Computed values

Compound & Space group & Functional & Volume-normalised absorption cross-section of a small spherical particle in water over 400–700 nm [μm²/μm³] & Volume-normalised absorption cross-section of a small spherical particle in water over 700–1350 nm [μm²/μm³] \\
\hline
AuPt$_{4}$Ni$_{5}$ & #123 & r²SCAN & 15 & 3.1 \\
Zn$_{3}$Pt$_{4}$CaSr$_{2}$ & #115 & r²SCAN & 23 & 6.1 \\
Nb$_{4}$C$_{3}$ & #160 & r²SCAN & 13 & 3.7 \\
Zn$_{2}$Nb & #194 & r²SCAN & 16 & 3.5 \\
Rh2IrPd & R-3m & r²SCAN & 7.6 & 1.5 \\
Y8P3Te3Se & R-3m & r2SCAN+rVV10 & 17 & 14 \\
Sc2Hf3Al & Cmmm & r²SCAN & 17 & 4.1 \\
Rh$_{2}$NiCr & #123 & r²SCAN & 7.9 & 3.5 \\
Sc$_{2}$Sr$_{2}$Ge$_{2}$O & #139 & r²SCAN & 15 & 5.0 \\
Cr$_{2}$YSi$_{2}$C & #123 & r²SCAN & 13 & 5.9 \\
ZrLi$_{2}$As$_{2}$ & #164 & r²SCAN & 16 & 3.7 \\
Co$_{6}$TiSi$_{6}$ & #191 & r²SCAN & 12 & 5.7 \\